First-principles data

According to ωB97M-V//ωB97X-D3(BJ), the gas-phase dissociation AlMe3(NH3)⁺ → AlMe2(NH3) + CH3⁺ (remark: not checked against measurements) has a dissociation energy D_0 of 5.53 eV.
At the r²SCAN level, the 12 O atoms (those within 4 Å of the defect) at interstitial H (charge -1; as H on metal; nearest metals Zn at 1.6 Å, Zn at 1.7 Å, Zn at 3.2 Å, Zn at 3.2 Å and Zn at 3.2 Å) in gallium zinc oxide (amorphous, 1 Ga per 5 Zn) (remark: not checked against measurements; a learned potential made the glass; usually not the lowest form at this charge; without the cell's charged background, about 0.2 eV higher per unit of positive charge) shows an average initial-state O 1s BE shift vs. the same atoms in the defect-free cell of -0.20 eV.